Calculated properties

- tetragonal AuCo2Zr5 [I4/mcm, tetragonal]: r2SCAN meta-GGA formation energy per atom -0.28 eV per atom
- tetragonal Eu2LiH4 [I4/mmm, tetragonal]: r2SCAN meta-GGA ratio of absorption cross-section to particle volume for a small sphere suspended in water at wavelengths of 400 to 700 nm 22 μm²/μm³, ratio of absorption cross-section to particle volume for a small sphere suspended in water at wavelengths of 700 to 1350 nm 7.8 μm²/μm³